Q: What does HSE06-D3(BJ)//r2SCAN+rVV10 give for the reaction NH2* + H2S → SH* + NH3 (surface group's replacement) on amorphous Si3N4 with 4.3 NH2 and 4.3 NH per nm² (simulation cell of area 1.16 nm²) (remark: not checked against measurements; includes a rearrangement after desorption; its edge-sharing tetrahedra may be unusually reactive; one patch of a glass that a learned potential made; the by-product is still bonded)?
A: The gaseous product desorption energy is -0.31 eV.

Q: What does HSE06-D3(BJ)//r2SCAN+rVV10 with a CCSD(T) cluster correction give for the etch step (*O)2SiF2 + HF(g) + MeOH(g) → (*O)SiF3 + *OH + CH3OH(g) (HF breaking the Si-O back bond, with MeOH as the proton's relay) on α-quartz SiO2(0001) with 9.7 geminal silanols per nm² (1.44 nm² cell) (remark: not checked against measurements; a better way to the gas may need less)?
A: The desorption energy of the gas-phase product is 0.45 eV.